DFT results

| Compound | Case | Method | Remark | Mean electron affinity χ of the two faces, referenced to the bulk conduction band minimum [eV] |
|---|---|---|---|---|
| t-Hf0.5Zr0.5O2 (001) slab in vacuum (P42/nmc, 6 cation layers) | indexed on a 3.6 × 3.6 × 5.2 Å cell, Hf and Zr in alternate planes, with 2 × (O replaced by 2 F) on each face per 26 Å² cell | r²SCAN+rVV10 | not checked against measurements; it may have no barrier to the lower form; only metastable; the k-mesh can miss a band edge | 3.91 |
| t-ZrO2 (101) slab in vacuum (P42/nmc, 5 cation layers) | indexed on a 3.6 × 3.6 × 5.2 Å cell, with 3 NH3 taken up on each face per 45 Å² cell | r²SCAN+rVV10 | not checked against measurements; sensitive to the arrangement of H; the k-mesh can miss a band edge | 0.56 |
| freestanding rutile-type SnO2 (P42/mnm) nanosheet with (100) faces and a thickness of 6 cation layers | 2×1 cell, with 1 × (O added as a peroxide) on each face per 30 Å² cell | r²SCAN+rVV10 | not checked against measurements; the k-mesh can miss a band edge | 7.36 |